DFT results

Calculations on Y2CuO4 (110) (space group Cmce) (4.9 Å film) with r²SCAN yield a N(E) within ~0.2 eV of EF of 0.586 states/eV per atom. Calculations on FeCoPt4Ni2 (100) (space group I4/mmm) (5.7 Å film) with EAM (force field) yield a surface energy γ of 2.54 J/m2. Calculations on the (11-20) surface of AuSn2Sb (space group R-3m) (4.2 Å film) with HSE yield a theoretical band-gap energy of 0.00 eV. Calculations on a neutral vacant Ru site in Hf2RuRh (space group Fm-3m) (32-atom cell, from the pure elements) with GGA-PBEsol yield a formation energy of 1.87 eV. With PET-OMAD-S (machine-learned potential), we obtain for the (100) surface of Y3PSb2 (space group I4/mmm) (4.2 Å film) a surface energy γ of 1.02 J/m2. Calculations on Ti2Ni2Zn3 (space group R-3m) with r²SCAN yield a N(E) within ~0.4 eV of EF of 0.461 states/eV per atom. Calculations on a Sb-for-Nb substitution (site 2 of 2) in Ca2Nb3O8 (space group C2/m) (1 in 6) with PBEsol+DMFT yield a highest long-lived on-site d-electron moment in the paramagnetic (PM) phase of 0.335 μ_B and a largest unscreened (instantaneous) d-shell local moment of 1.494 μ_B. Calculations on the (10-10) surface of beta-Nb2C (space group P-31m) (20.2 Å film) with HSE yield a theoretical band-gap energy of 0.00 eV. Experimentally, bulk NbC0.5 (alloy, orthorhombic) has a band gap of 0 eV (a metal, no gap). Calculations on double perovskite La2ZnPtO6 (010) (11.4 Å film) with vdW-DF yield an E_vac − E_CBM of 4.65 eV. Calculations on AlB7Sb8 (space group Imm2) with LAK yield a me* of 0.24 mₑ. Calculations on a Se-for-As substitution (site 3 of 6) in GaAl3B2As6 (space group P3m1) (1 in 24) with GGA-PBEsol (remark: doubtful) yield a substitutional energy of -0.06 eV. With r²SCAN, we obtain for In2GaP2Sb (010) (space group Cm) (6.3 Å film) a theoretical band-gap energy of 0.64 eV.